{"compound": "OH-terminated α-cristobalite SiO2(101) bearing 4.9 single Si–OH groups per square nanometer", "system": "C atom (in C10H31N5Ta; bonded to 3 H and N; one of 10 alike) of reacted Ta(NMe2)5 (turned into C10H31N5Ta (with H from the slab, on O)), coverage 0.61 per nm²", "method": "HSE06 ΔSCF on r²SCAN+rVV10 geometries", "remark": "not checked against measurements; other products may be lower", "core-level C 1s binding-energy shift (relative to C bonded to 3 H and N in gaseous Ta(NMe2)5) [eV]": -0.02}